Calculated properties

BaSr₂Lu₂O₆ (I4/mmm, no. 139), on the lattice of BaSr2Sc2O6 / PBEsol / hole eff. mass (directional harmonic avg.): 2.031 m₀
FePt5Zn4 (P4/mmm) / MACE-MPA-0 (machine-learned potential) / formation energy: -0.50 eV atom⁻¹